Computed values

Formula  Space group  Case  Method  Remark  Result  experiment
Cd2Zn3SSe4  R3m  -4.5% biaxial strain in the (11-20) plane  DFT-PBEsol  -  lowest optical phonon at the zone centre (negative if imaginary) 23.51 cm⁻¹  -
tetragonal SiGe3O8  No. 81  +2.4% biaxial strain in the (001) plane  DFT-PBEsol  -  lowest optical phonon at the zone centre (negative if imaginary) 36.02 cm⁻¹  -
tetragonal Ag4NiCo  No. 123  on the lattice of CoNiCu4  DFT-PBEsol  -  lowest optical phonon at the zone centre (negative if imaginary) 109.8 cm⁻¹  -
B2 AlPd  -  +1.2% biaxial strain in the (001) plane  DFT (LDA)  doubtful: the k-mesh, or the interpolation on it, may be too coarse  lowest optical phonon at the zone centre (negative if imaginary) 236.4 cm⁻¹  -
orthorhombic Ni2Ti2Si  No. 71  -  PET-OMat-S (machine-learned potential)  -  lowest optical phonon at the zone centre (negative if imaginary) 141.8 cm⁻¹  -
orthorhombic PbGe3Si  No. 44  +3% uniaxial strain along [010]  DFT (r2SCAN)  -  lowest optical phonon at the zone centre (negative if imaginary) 33.94 cm⁻¹  -
Li2AlIrO4  P2/m  -1% biaxial strain in the (100) plane  DFT-PBEsol  -  lowest optical phonon at the zone centre (negative if imaginary) 150.2 cm⁻¹; mean electronic relative permittivity 4.514; long-wavelength refractive index (mean over directions) 2.125  -
monoclinic GaLaSe2  No. 4  +2% biaxial strain in the (001) plane  DFT (r2SCAN)  -  lowest optical phonon at the zone centre (negative if imaginary) 62.41 cm⁻¹  -
2H delafossite AlCuO2  -  at 8 GPa  DFT-PBEsol  -  lowest optical phonon at the zone centre (negative if imaginary) 68.10 cm⁻¹; mean lattice thermal conductivity at 300 K 80.34 W/(m K); lattice thermal conductivity across the c axis at 300 K 75.36 W/(m K); lattice thermal conductivity along the c axis at 300 K 90.29 W/(m K); mean lattice thermal conductivity at 300 K with a single isotope of each element 81.64 W/(m K)  AlCuO2 (delafossite, R-3m) at ambient pressure: thermal conductivity = 3.5 W/(m K) (298 K, bulk material), thermal conductivity = 3.5 W/(m K) (298 K)
orthorhombic In3NiLa4  No. 25  -  DFT (r2SCAN)  -  lowest optical phonon at the zone centre (negative if imaginary) -32.44 cm⁻¹  -
trigonal W4Se5Te3  No. 156  -  r²SCAN+rVV10  -  lowest optical phonon at the zone centre (negative if imaginary) 14.43 cm⁻¹  -
monoclinic Cu2Pt2AsPS4  No. 8  -  DFT-PBEsol  -  lowest optical phonon at the zone centre (negative if imaginary) 84.80 cm⁻¹  -
tetragonal AuRuZrSc  No. 99  -  MACE-MPA-0 (machine-learned potential)  -  lowest optical phonon at the zone centre (negative if imaginary) 72.21 cm⁻¹  -
inverse Heusler GaCoTi2  -  -  DFT (r2SCAN)  doubtful  lowest optical phonon at the zone centre (negative if imaginary) 171.9 cm⁻¹  -
SrPt2Cd3  P6/mmm  -  DFT (r2SCAN)  -  lowest optical phonon at the zone centre (negative if imaginary) 56.64 cm⁻¹  -
tetragonal InZnZrHf  No. 99  on the lattice of HfTiZnIn  PET-OMAD-S (machine-learned potential)  -  lowest optical phonon at the zone centre (negative if imaginary) 106.9 cm⁻¹  -